[PBEsol] CaLaRu2Sn2 (space group P4mm), +4.5% biaxial strain in the (001) plane: density of states within about 0.2 eV of the Fermi level = 0.626 states/eV per atom, energy relative to the unstrained cell = 51.31 meV/atom, mean in-plane stress, positive in tension = 7.315 GPa
[SevenNet-0 (machine-learned potential)] La6Al2O (space group Fm-3m) (remark: without LO-TO splitting): highest zone-center phonon = 129 cm-1
[HSE06] CdGeTeO6 (space group P312): volume = 12 Å³/atom
[PBEsol] Fe2Ni3Pd (space group P4/mmm): elastic constant C13 = 172.0 GPa, elastic constant C33 = 298.6 GPa, elastic constant C44 = 124.1 GPa, largest spin moment on one atom = 2.673 μB, Poisson's ratio (Hill average) = 0.312, longitudinal speed of sound in a polycrystal = 5.929 km/s